Calculated properties

| compound | symmetry | case | method | ΔE_sub [eV] |
|---|---|---|---|---|
| wolframite-type MgWO4 | P2/c | As substituting for O (next to 1 W), 1 in 16 | r2SCAN+D3(BJ) | 7.88 |